coherent interface of W(001) with TiN(001), matched at 1:1 surface cells, rotated by 0°, TiN strained by 5.9% and 5.9%
functional: RPBE
remark: not checked against measurements; an idealized interface; the partner is strained, as a thick film wouldn't be; a lower structure may exist
cleavage energy within the W, with the interfacial W layer remaining attached: 7.36 J/m^2